Calculations on vanadium substituting for B in BN (space group F4̄3m) (ground-state configuration in each charge state) with r2SCAN (remark: not checked against measurements) yield an acceptor ionization energy (0/-) of 4.93 eV, a pressure coefficient of the (0/-1) transition level relative to the valence band maximum of 8 meV/GPa and a pressure coefficient of EC − ε(0/-1) of -5 meV/GPa. Calculations on an isolated As⁰–Y⁰ atom pair (most stable electronic state found) with scalar-relativistic r2SCAN yield a HOMO level at 0.3 Å separation of -4.36 eV, a HOMO level at 0.35 Å separation of -3.04 eV, a HOMO level at 0.4 Å separation of -3.40 eV, a HOMO level at 0.45 Å separation of -4.40 eV, a HOMO level at 0.5 Å separation of -4.93 eV and a HOMO level at 0.6 Å separation of -4.18 eV. With r2SCAN+rVV10, we obtain for one Ru atom on free-standing monolayer 1H-MoS2 with a vacancy of one Mo and three of its S neighbours (cut from the upper face) (at the transition state for passing through) a height relative to the layer mid-plane (negative below) of -0.67 angstrom, a net Bader charge of Ru of 0.17 e, a Hirshfeld spin population of Ru, N↑ − N↓ of 0.09 μ_B, a N↑ − N↓ of 0 μ_B, a nearest-neighbour Ru–S distance of 2.22 angstrom and a nearest-neighbour Ru–Mo distance of 2.58 angstrom. Calculations on the first transition state in the aqueous oxidation of the Si-Sn bond of SiF3-SnH3 (a cluster model of SiGeSn) by HO2⁻ (3 further explicit waters, etchant at 1 mol/L, multistep oxidation; at this point: Si-O forms and H transfer) with B3LYP-D4/C-PCM yield an internuclear distance of the scissile Si–Sn bond to the leaving group of 2.571 angstrom, an imaginary frequency magnitude of 42 cm-1, a d(Si–O) of the forming bond of 2.947 angstrom and a ∠(incoming group···central atom–leaving group) of 79 °.